{"formula": "Ti₂N", "sg": "P4₂/mnm", "case": "V_N–H complex, hydrogen absorbed from gaseous H₂ at a site bordered by 6 Ti, counting the cost of creating the vacancy by moving one N to its elemental phase", "xc": "r²SCAN+rVV10 on rescaled r²SCAN geometries", "remark": "not checked against measurements", "solution energy (without zero-point energy) [eV]": 3.78, "solution energy (with zero-point energy from r2SCAN) [eV]": 3.81}
{"formula": "Ru", "sg": "P6₃/mmc", "case": "C–vacancy complex, C coordination: 5 Ru, vacancy E_f included, reference state: C (diamond)", "xc": "r²SCAN+rVV10 on rescaled r²SCAN geometries", "remark": "not checked against measurements", "solution energy (without zero-point energy) [eV]": 3.65}
{"formula": "one additional Zn atom in a low-density amorphous SiO₂ network", "case": "+1 charge state, Fermi level at the middle of the gap, averaged over supercells using the most stable site in each", "xc": "DD-PBE0 on r²SCAN geometries", "remark": "not checked against measurements; the glass is a bond-switching model", "solution energy (against a free Zn atom) [eV]": 0.19}
{"formula": "excess La atom in a SiC:H dielectric with 42% H", "case": "+2 charge state, Fermi level at the middle of the gap, averaged over supercells using the most stable site in each", "xc": "PBEsol on r²SCAN geometries", "remark": "not checked against measurements; the glass is a bond-switching model; charge or spin leaves the guest in some cells", "solution energy (against bulk La) [eV]": 1.74, "solution energy (against a free La atom) [eV]": -3.00}
{"formula": "CuAl2", "sg": "I4/mcm", "case": "Pd on Cu's site, rich limits set by the pure elements or spontaneous vacancies, ignoring other compounds", "xc": "PBEsol on r²SCAN geometries", "remark": "not checked against measurements", "solution energy (Cu-rich, Pd from bulk Pd) [eV]": -1.15, "solution energy (Al-rich, Pd from bulk Pd) [eV]": -1.68}
{"formula": "an extra Ru atom in amorphous Ta2O5", "case": "charge -1, Fermi level at mid-gap, mean over cells' lowest sites", "xc": "HSE06 on r²SCAN geometries", "remark": "not checked against measurements; a learned potential made the glass; charge or spin leaves the guest in some cells", "solution energy (against a free Ru atom) [eV]": -0.83}
{"formula": "WC", "sg": "P6̄m2", "case": "V_C–O complex, O with 6 W and 8 C neighbors, incl. vacancy formation, μ_O from H₂O with H₂ released, μ_C from pure C", "xc": "RPBE on rescaled r²SCAN geometries", "remark": "not checked against measurements", "solution energy (without zero-point energy) [eV]": 1.02, "solution energy (with zero-point energy from r2SCAN) [eV]": 0.81}
{"formula": "interstitial Na in amorphous BN with sp²-hybridized bonding", "case": "+1 charge state, Fermi level at the middle of the gap, averaged over supercells using the most stable site in each", "xc": "HSE06 on r²SCAN geometries", "remark": "not checked against measurements; the glass is a bond-switching model; the glass settled further in some cells", "solution energy (against a free Na atom) [eV]": -2.63}
{"formula": "a-Al₃O₃N", "case": "one H2 molecule, most stable site in a single supercell, center 2.11 Å from the nearest unperturbed host atom, shortest guest–host distance d(H–Al) = 2.10 Å", "xc": "r²SCAN+rVV10", "remark": "not checked against measurements; a learned potential made the glass; for the intact gas, which may also react with the glass", "solution energy (from the free gas, negative if bound) [eV]": 0.33, "zero-point correction to the solution energy [eV]": 0.17}
{"formula": "low-k organosilicate glass (SiCOH) with a 1:3 CH3:Si ratio (Si₃₀C₁₀O₅₅H₃₀ supercell)", "case": "one HCl molecule, most stable site in a single supercell, center 2.85 Å from the nearest unperturbed host atom, shortest guest–host distance d(H–O) = 1.98 Å", "xc": "PBE0-D3(BJ) on r²SCAN+rVV10 geometries", "remark": "not checked against measurements; the glass is a bond-switching model", "solution energy (from the free gas, negative if bound) [eV]": -0.44}
{"formula": "an extra Ru atom in amorphous SiOCN with 11% H", "case": "charge +2, Fermi level at mid-gap, mean over cells' lowest sites", "xc": "PBEsol on r²SCAN geometries", "remark": "not checked against measurements; the glass is a bond-switching model; an electronic state is unsure; this method may prefer other sites", "solution energy (against bulk Ru) [eV]": 6.50, "solution energy (against a free Ru atom) [eV]": -1.27}
{"formula": "Pd", "sg": "Fm3̄m", "case": "N–vacancy complex, N neighboring 5 Pd, incl. vacancy formation, μ_N from NH₃ with H₂ as product", "xc": "PBEsol on rescaled r²SCAN geometries", "remark": "not checked against measurements; run without spin, though r2SCAN would give the crystal moments", "solution energy (without zero-point energy) [eV]": 3.39, "solution energy (with zero-point energy from r2SCAN) [eV]": 2.97}